First-principles data

NbMo$_3$Se$_6$Te$_2$ [P1], Br-on-Te substitution (next to 1 Mo and 2 Nb), 1 in every 4 substituted | r²SCAN+D3(BJ) (remark: doubtful: the average over energy may be far from the value at the Fermi level itself, and can even change the other way) | density of states N(E) averaged over approximately E$_F$ ± 0.4 eV 0.194 states/eV per atom
niobium ruthenium germanide NbRuGe [P$\bar{6}$m2] | HSE12 | calculated band gap 0.00 eV
magnesium vanadium nitride MgVN$_2$ [R$\bar{3}$m], (11$\bar{2}$0) face, 5.8 Å thick layer | HSE06 | max. atomic spin moment m$_s$ 0.963 Bohr magnetons
Zr3Te [P4/mmm], (110) surface, 10.5 Å film | HISS | density of states N(E) averaged over approximately E$_F$ ± 0.2 eV 0.685 states/eV per atom